Calculated properties

With PBEsol ΔSCF on r2SCAN+rVV10 geometries, we obtain for an N atom (in C8H25N4Sn; bonded to 2 C and Sn, and to Hf of the surface) of reacted Sn(NMe2)4 (turned into C8H25N4Sn (with H from the slab, on Hf and N)) on aminated m-HfO2(001) with 3.8 bridging NH2/nm² and 3.8 bridging OH/nm² (adsorption density 0.95 nm⁻²) (remark: its lab check passed, but had no case like this; the surface is metastable, as it has a lower form; other products may be lower) a N 1s BE (vs. E_vac of the adsorbate-free surface, one-point calibration to experiment) of 402.53 eV. Calculations on crystalline InAlP2 (P-4m2) with 6.8×10²⁰ cm⁻³ of Si impurities at 6.25% Al-site occupancy (non-SOC calculation, ordered alloy host at its undoped r2SCAN lattice constants, periodic neutral impurity array) with DFT (r2SCAN) (remark: the same calculation in HSE06 missed its lab check) yield a calculated ΔEg (undoped host, same electron density, jellium background) of -0.010 eV.